r²SCAN-L predicts that AgAuNiSn (P3m1) has a formation energy from the elements of 0.18 eV atom⁻¹.

DFT-LDA gives cubic Ni₂NbSi (Fm-3m, No. 225) a formation energy from the elements of -0.42 eV atom⁻¹.

hybrid DFT (HSE06) predicts that D022 Al₃Ti has a formation energy from the elements of -0.45 eV atom⁻¹. Experiment gives Al3Ti (I4/mmm) a formation enthalpy of -142.3 kJ/mol (γ).

r²SCAN+rVV10 gives triclinic Ru₄Nb₄CN₃ (P-1, No. 2) a formation energy from the elements of -0.66 eV atom⁻¹.

DFT-LDA predicts that tetragonal AlLiSe₂ (I-42d, No. 122) (remark: doubtful: it includes the strain energy of another functional's geometry) has a formation energy from the elements of -1.12 eV atom⁻¹.

rSCAN gives Cs2MnF5 (P4/mmm) (remark: not the ground state; doubtful: it includes the strain energy of another functional's geometry) a formation energy from the elements of -3.03 eV atom⁻¹.

DFT (PBEsol) gives monoclinic BiCoTi₃ (P2₁/m, No. 11) a formation energy from the elements of -0.25 eV atom⁻¹.

DFT (PBEsol) gives Cu4Rh (I4/m) a formation energy from the elements of 0.04 eV atom⁻¹.

rev-vdW-DF2 predicts that NbSn2S2Se4 (C2/m) has a formation energy from the elements of -0.52 eV atom⁻¹.

hybrid DFT (HSE06) predicts that monoclinic SiMnSe₄ (C2/m, No. 12) (remark: doubtful: it includes the strain energy of another functional's geometry) has a formation energy from the elements of -0.45 eV atom⁻¹.

hybrid DFT (HSE06) gives tetragonal Mn₂GeSe₄ (I-42m, No. 121) (remark: doubtful: it includes the strain energy of another functional's geometry) a formation energy from the elements of -0.67 eV atom⁻¹.

DFT (PBEsol) gives trigonal InCo₈Zr₃ (P3m1, No. 156) (ferromagnetic) a formation energy from the elements of -0.30 eV atom⁻¹.